Computed values

compound; case; method; stockholder (Hirshfeld) charge on Pb [e]; stockholder (Hirshfeld) charge on S [e]
gaseous PbS; name: lead monosulfide; ωB97X-D3(BJ); 0.41; -0.41